DFT results

HfTiNb8 [Cmmm]; PET-MAD-S 1.6 (machine-learned potential); cell volume per atom 18.5 Å³ per atom
Pt2Mo2TiHf3 [I4mm]; r2SCAN; cell volume per atom 17.5 Å³ per atom